Calculated properties

Compound	Symmetry	Method	Density of electronic states g(E) within roughly 0.2 eV on either side of the Fermi level [states/eV per atom]
ReVS₃Se	P3m1, No. 156	r2SCAN+rVV10	0.737